Computed values

Q: What does TASK give for interstitial H near the interface of Al2O3 on As-terminated In0.5Ga0.5As(001) (1.6 Å into the In0.5Ga0.5As from interface 2, the lower As-terminated (001) face of In0.5Ga0.5As against Al2O3, bonded to 1 As at charge +1, bonded to 1 As at charge -1) (remark: one site in one model; a metastable level in HSE06; not converged with the cell's size; the same calculation in HSE06 missed its lab check)?
A: The (0/-1) charge transition level above the VBM of In0.5Ga0.5As is 0.44 eV.